DFT results

[r²SCAN+rVV10] 5-atom Ir nanocluster on the CH₃-capped Si(111) surface, one CH₃ per top Si atom, lowest-energy structure found, unreacted with the surface (remark: this method missed its lab check; rests on an intact structure that is metastable against reacting with the surface): E_form per atom (vs. bulk metal) = 3.66 eV, Eb/n relative to isolated gas-phase atoms (positive = bound) = 3.92 eV, energy required to break up into separate 3- and 2-atom clusters on the surface = 4.99 eV
[RPBE] Ru_6 cluster on the clean Ti-terminated TiN(111) surface, lowest-energy structure found, unreacted with the surface (remark: the same calculation in r2SCAN+rVV10 missed its lab check; a much lower form may have been missed; a larger cell may hold a lower, longer shape; the slab's magnetism may be an artefact): E_form per atom (vs. bulk metal) = 0.08 eV, Eb/n relative to isolated gas-phase atoms (positive = bound) = 5.90 eV, energy required to break up into separate 4- and 2-atom clusters on the surface = -0.27 eV, energy required to break up into separate 3- and 3-atom clusters on the surface = -0.40 eV
[rev-vdW-DF2] a 5-atom Ir cluster on a free monolayer of MoS2, with one top S in 16 missing, lowest form found, unreacted with the surface (remark: the same calculation in r2SCAN+rVV10 missed its lab check; rests on an intact structure that is metastable against reacting with the surface): E_form per atom (vs. bulk metal) = 2.16 eV, Eb/n relative to isolated gas-phase atoms (positive = bound) = 5.55 eV
[rev-vdW-DF2] Ir_4 on the (101) surface of α-cristobalite SiO₂ bearing 4.9 F atoms per nm², lowest-energy structure found, unreacted with the surface (remark: the same calculation in r2SCAN+rVV10 missed its lab check; rests on an intact structure that is metastable against reacting with the surface): E_form per atom (vs. bulk metal) = 3.80 eV, Eb/n relative to isolated gas-phase atoms (positive = bound) = 3.91 eV, energy required to break up into separate 2- and 2-atom clusters on the surface = 4.83 eV
[rev-vdW-DF2] a 2-atom Fe cluster on bare monoclinic HfO2(-111), lowest form found, unreacted with the surface (remark: the same calculation in r2SCAN+rVV10 missed its lab check): E_form per atom (vs. bulk metal) = 2.44 eV, Eb/n relative to isolated gas-phase atoms (positive = bound) = 2.60 eV